Task: estimate the DFT (LDA) result for ScInSi2O7 [Imma, no. 74] (remark: doubtful: it includes the strain energy of another functional's geometry).
Answer: mixing energy relative to In2Si2O7 and Sc2Si2O7 in the Fd-3m structure 13.38 meV/atom

Q: What does DFT (r2SCAN) give for Sc3InSi4O14 [R-3m, no. 166] (remark: doubtful: the cell and its end members may not have kept one structure)?
A: The mixing energy relative to In2Si2O7 and Sc2Si2O7 in the Fd-3m structure is 8.5 meV/atom.